First-principles data

We ran r2SCAN on the Rh₂UO₆(103) surface (space group P4₂/mnm, tetragonal) and found that its surface energy is 1.62 J/m². When the NbV₃C₂(001) surface (space group Imma, orthorhombic) is calculated with r2SCAN, the surface energy is 3.03 J/m².